Simulation summary

| Compound | Space group | Theory | Volume [Å³ per atom] |
|---|---|---|---|
| Ga$_{17}$N$_{3}$O$_{21}$ | #8 | r2SCAN+rVV10 | 10.2 |